Computed values

* beta-gallium sesquioxide [C2/m], tellurium dopant on an oxygen site (Te_O), charge +1, spin 1/2, on the O site with 3 Ga at a mean 1.91 Å, about Cs symmetry, nucleus: O with 3 Ga at 1.87 to 1.97 Å, 2.74 Å from the atom with the most spin, mean of 2 alike: DFT-HSE06 (remark: this charge is never the stable one) smallest-magnitude principal value of the ¹⁷O hyperfine tensor -35.9 MHz, ¹⁷O HFC principal value Aii (second largest in magnitude) -36.6 MHz, largest-magnitude principal value of the ¹⁷O hyperfine tensor -83.0 MHz, core correction A1c to the ¹⁷O Fermi-contact hyperfine coupling 12.5 MHz